With TASK, we obtain for an O vacancy with added 2 Cl near the interface of SiO2 on Si(001) (model 2) (d_int = 0.8 Å (in Si, from interface #1)) (remark: one site in one model; a metastable level in HSE06; the passivant doesn't stay bonded at the defect; the same calculation in HSE06 missed its lab check) a transition level above valence band of Si (-1/-2) of 0.60 eV.
With TASK, we obtain for Ge on Si's site near the interface of HfO2/SiO2 on Si(001) (1.2 Å into the amorphous SiO2 from interface 2, the first interface of SiO2 with HfO2, at a site bonded to 4 O) (remark: one site in one model; includes a wider rearrangement of the stack; the same calculation in HSE06 missed its lab check) a transition level above valence band of Si (0/-2) of 0.49 eV.
Calculations on a near-interface N-Si2 dangling bond in the Si₃N₄/Si(001) system (at a depth of 3.1 Å in amorphous Si₃N₄ from interface 1) with TASK (remark: one site in one model; one charge is only metastable; the glass itself may hold the carrier; the same calculation in HSE06 missed its lab check) yield a transition level above valence band of Si (0/-1) of -0.73 eV.
With r²SCAN, we obtain for interstitial O near the interface of HfO2 on Si(001) (0.5 Å into the amorphous HfO2 from interface 1, the upper (001) face of Si against HfO2, bonded to 1 Hf + 2 Si at charge 0, bonded to 1 Hf + 1 Si at charge -2) (remark: one site in one model; one charge is only metastable; its rebonding leaves an atom further out short of a bond; the defect moves or rebonds away from this site; not converged with the cell's size; the same calculation in HSE06 missed its lab check) a transition level above valence band of Si (0/-1) of 3.45 eV.